DFT results

ZnScAlS4 (space group Imma) by DFT-r2SCAN -> gravimetric heat capacity at constant volume (298 K) 0.583 kJ/(kg K)
antifluorite Rb2Te (space group Fm-3m) by r2SCAN+rVV10 -> gravimetric heat capacity at constant volume (298 K) 0.248 kJ/(kg K)